Calculated properties

[PBE] Br₄Cd₃F₂(100) surface (I4/mmm), thickness t = 8.1 Å: electron affinity χ = 4.9 eV